compound, symmetry, case, method, remark, result
HfZr3Sn2N2, P3m1, "Na substituting for Zr (site 1 of 3), 1 in 12", PET-OMat-S (machine-learned potential), -, substitution energy E_sub 1.77 eV
CdZn6O7, C2, "N substituting for O (site 1 of 4), 14.3% N", DFT-HSE06, -, calculated largest energy gap near the Fermi level 1.275 eV; calculated highest occupied to lowest unoccupied eigenvalue gap 1.275 eV; net magnetic moment of the simulation cell (spin only) 1 Bohr magnetons; highest spin magnetic moment among all atomic sites 0.623 Bohr magnetons
Sc6Ru5Co, Immm, "(001) surface, 20.0 Å film", DFT-PBEsol, -, work function 4.22 eV
rhombohedral B4P2AsSb, R3m, "Va_P⁰ center (site 2 of 2), periodic cell with 72 atoms", DFT-HSE06, -, calculated highest occupied to lowest unoccupied eigenvalue gap 0.000 eV
orthorhombic Sc6Ir5Pt (010) surface, Cmmm, 13.3 Å slab, DFT-HSE06, -, density of states N(E) averaged over approximately E_F ± 0.2 eV 0.509 states/eV per atom
scheelite-type NaReO4 (001) surface, -, 8.7 Å slab, HSE06@PBE, -, calculated band gap E_g 5.23 eV
Nb2MoNi, P4/mmm, -, MACE-MPA-0 (machine-learned potential), without LO-TO splitting, highest optical phonon frequency at Γ 199 cm⁻¹
tetragonal MgGeN2 (110) surface, I-42d, 10.0 Å slab, DFT-r2SCAN, -, surface energy per unit area 1.94 J m-2
monoclinic Hf2Sn2S5Se3, Pm, "Te_S center (site 3 of 5), x_Te = 10%", rVV10, -, calculated highest occupied to lowest unoccupied eigenvalue gap 0.145 eV
monoclinic Zr4S5SeTe2, Pm, -, HSE06+D3(BJ), -, calculated band gap E_g 0.37 eV
trigonal Ca2SnTe3 (11-20) surface, P-3m1, 4.5 Å slab, DFT-HSE06, -, calculated min. direct gap 2.737 eV
hexagonal CaNi2Zn3, P6/mmm, "Cu_Ni center, substituted fraction x = 1/12", DFT-r2SCAN, -, density of states N(E) averaged over approximately E_F ± 0.4 eV 0.447 states/eV per atom